First-principles data

compound & space group & theory & volume [Å3/atom] \\
\hline
NaMgAu2In2 & P-3m1, no. 164 & DFT (PBEsol) & 20.5 \\